At the r2SCAN meta-GGA level, BaP₂O₆ (P2₁2₁2₁, no. 19) shows a r2SCAN band gap without spin-orbit coupling of 6.24 eV.